InGaZnO$_{4}$ with an amorphous structure, Zn atom (bonded to 5 O; 2.56 Å from the defect) at interstitial H (charge +1; as a hydroxyl; nearest metals Zn at 2.3 Å, In at 2.5 Å, Zn at 2.6 Å, Ga at 2.6 Å and Zn at 2.8 Å) by HSE06 on r²SCAN geometries (remark: such values missed their lab check; a learned potential made the glass) → ⁶⁷Zn quadrupole coupling C_Q (eQV_zz/h) -13.2 MHz